DFT results

Sc-Mg-Rh-Pt compound Sc<sub>5</sub>Mg<sub>2</sub>Rh<sub>2</sub>Pt (P4/mbm) by r2SCAN → bandgap calculated with spin–orbit coupling (SOC) 0.00 eV
zirconium telluride Zr<sub>2</sub>Te<sub>3</sub> (R-3) by HSE06 → bandgap calculated with spin–orbit coupling (SOC) 0.00 eV
palladium telluride Pd<sub>3</sub>Te<sub>4</sub> (R-3m) by HSE06 → bandgap calculated with spin–orbit coupling (SOC) 0.00 eV [observed: Pd1.5Te2 (alloy): band gap = 0 eV (a metal, no gap)]
SbSe (Imm2) by r2SCAN+rVV10 → bandgap calculated with spin–orbit coupling (SOC) 0.00 eV